We ran r2SCAN on CaAlB14 (Imma) and found that its volume-specific absorption cross-section σ_abs/V of a small sphere in H₂O (400–700 nm) is 4.2 μm²/μm³ and its volume-specific absorption cross-section σ_abs/V of a small sphere in H₂O (700–1350 nm) is 9.3 μm²/μm³.